Simulation summary

GaHRb in R-3m (lattice parameters set to KGaH values) was studied in WC, where its electronic density of states near the Fermi level (within about 0.2 eV) equals 0.043 states/eV per atom.

Within QSGW, Ca2CdO3 in P-3m1 is found to have a calculated minimum direct energy gap of 5.394 eV.